Simulation summary

HSE gives BiTiTeO₆ in P3̄1c a calculated band gap of 0.7 eV. r2SCAN+rVV10 gives La₄PBr₅ in C2/m a calculated band gap of 0.0 eV. HSE gives NiAuS₂ in R3̄m a calculated band gap of 0.0 eV. r²SCAN predicts that Ti₄BC₂ in Cmcm has a calculated band gap of 0.0 eV. r2SCAN+U predicts that YFe(AsO₄)₂ in I4̄m2 has a calculated band gap of 2.4 eV. r2SCAN+rVV10 gives Al2Se2IBr in Cm a calculated band gap of 2.3 eV. HSE predicts that ErYCl₃ in C2/m (remark: 4f levels left out) has a calculated band gap of 1.3 eV. r²SCAN predicts that ZrNbSi in I4/mmm has a calculated band gap of 0.0 eV. r²SCAN predicts that MnPt2O6 in P-31m has a calculated band gap of 0.3 eV. HSE predicts that C₆H₈FeKN₃O₁₀ in P2/c has a calculated band gap of 1.6 eV. HSE predicts that PtAlTaO₆ in P4₂nm has a calculated band gap of 2.8 eV. HSE gives Na₂BeSe₂ in Ibam a calculated band gap of 3.8 eV. HSE predicts that Cs2Fe2P3O8F7 in Aea2 has a calculated band gap of 4.2 eV. HSE predicts that Li3Ce2ThSe6 in C2/m has a calculated band gap of 0.0 eV. r²SCAN gives Zr₆AgO in P1̄ a calculated band gap of 0.0 eV. HSE predicts that BaMg₃Ge₂ in C2/m has a calculated band gap of 0.0 eV. HSE gives CuMnSnS4 in Imma a calculated band gap of 0.0 eV. HSE gives NiRh2S2 in Ibam a calculated band gap of 0.0 eV. HSE gives Lu₃SCl₇ in P3m1 a calculated band gap of 5.0 eV. HSE predicts that Tl₂Ni₂O₅ in P4/mmm has a calculated band gap of 0.0 eV. HSE gives CoIr₃Si₂ in Pmc2₁ a calculated band gap of 0.0 eV. HSE predicts that Rb₃SnBiSb₂ in Cm has a calculated band gap of 0.1 eV. HSE gives Ba₂CoF₆ in P1̄ a calculated band gap of 5.1 eV. HSE predicts that moganite (silica) has a calculated band gap of 7.8 eV. When SiO2 (quartz, P3121) is measured, the band gap is 9.0 eV (approximate).